First-principles data

PBEsol ΔSCF on r2SCAN+rVV10 geometries predicts that a surface Ga atom (bonded to 3 O, and to N of the adsorbate; 1.0 Å below the adsorbate-free surface's top heavy atom) beside the adsorbed product of the step O-H* + Ti(NMe2)4 → O-Ti(NMe2)3* + HNMe2 on amorphous InGaZnO4 with 6.9 OH per nm² (coverage 0.86 per nm²) (remark: its lab check passed, but had no case like this; one small patch, and a learned potential made the glass; the surface is metastable, as it has a lower form; its calibration, in a metal, may not carry over; the product may have lower forms) has a Ga 2p3/2 BE (vs. E_vac of the adsorbate-free surface, one-point calibration to experiment) of 1121.68 eV.